First-principles data

CsSr3Nb8O16 [P21/m] | r2SCAN meta-GGA | surface energy weighted by Wulff facet area fractions: 0.73 J m-2 | area fraction of the dominant facet family in the Wulff shape: 66 % | flatness of the equilibrium crystal shape: 3.67 | crystal elongation from the Wulff construction: 1.02 | ECS sphericity: 0.67 | energy of formation for a particle 5 nanometres in size: -2.698 eV per atom
intermetallic NaLi5Au3Sn3 [P3m1] | r²SCAN+rVV10 | magnetization M: 0.00 μ_B/atom
molybdenum rhenium phosphide MoReP2 [Pmc2_1] | revTPSS | density ρ: 10.35 g/cm³ | density of states at the Fermi level: 0.78 per eV per atom
In(OH)2F [Pmn2_1] | HSE06+D3 | calculated VBM–CBM gap: 4.88 eV